Computed values

With HSE06, we obtain for Rb2CrSe2 (Immm) a calculated energy band gap of 2.6 eV. Calculations on Sr5GeAs2 (C2/c) with r2SCAN yield a calculated energy band gap of 0.1 eV. Calculations on MgZnScAlS5 (P21/m) with HSE06 yield a calculated energy band gap of 2.6 eV. With HSE06, we obtain for Mg3MoO6 (#146) a calculated energy band gap of 3.9 eV. Calculations on Ba3MgMn6Cu2As6Te2 (Imm2) with r2SCAN yield a calculated energy band gap of 0.0 eV. Calculations on Cu2RhO2F (P2/m) with r2SCAN yield a calculated energy band gap of 0.8 eV. Calculations on lanthanum aluminate (#194) with r2SCAN yield a calculated energy band gap of 4.0 eV. Experiment gives LaAlO3 (perovskite) a band gap of 5.6 eV (d-state bandgap). Calculations on AlPO4 (P2) with DD-RSH-CAM yield a calculated energy band gap of 7.7 eV. Experiment gives AlPO4 (phase not stated) an optical gap of 8.1 eV. With r2SCAN, we obtain for K3Mg3Mn2Zn7P9 (P3m1) a calculated energy band gap of 0.1 eV. With r2SCAN, we obtain for Sc4MgMn (#216) a calculated energy band gap of 0.0 eV. With r2SCAN, we obtain for Cu5InO4 (#23) a calculated energy band gap of 0.0 eV. With r²SCANh, we obtain for Cs3Bi2Cu3S6 (#12) a calculated energy band gap of 1.6 eV. With r²SCAN+rVV10, we obtain for CsMnAs (#129) a calculated energy band gap of 1.0 eV. With r²SCAN+rVV10, we obtain for Au2UTe6 (P21/m) a calculated energy band gap of 0.0 eV. Calculations on B5C2 (#41) with HSE06 yield a calculated energy band gap of 4.1 eV. With r2SCAN, we obtain for MgTcB4 (#65) a calculated energy band gap of 0.0 eV. With r2SCAN, we obtain for Hf3TiN5 (Cm) a calculated energy band gap of 0.0 eV. With r2SCAN, we obtain for molybdenum pentoxide (#65) a calculated energy band gap of 0.0 eV. Calculations on TiCF7 (P21) with r²SCAN+U+rVV10 yield a calculated energy band gap of 4.1 eV. With r2SCAN, we obtain for SrIn2GeO6 (P-1) a calculated energy band gap of 2.6 eV. With HSE06, we obtain for Li4C3 (C2/m) a calculated energy band gap of 1.6 eV. Calculations on ScAl2N3 (#36) with GW (G0W0@r²SCAN) yield a calculated energy band gap of 4.8 eV. Calculations on Mg2CdTe3 (#9) with HSE06 yield a calculated energy band gap of 2.7 eV. Calculations on Lu2NiO4 (#66) with r²SCAN+U yield a calculated energy band gap of 2.3 eV.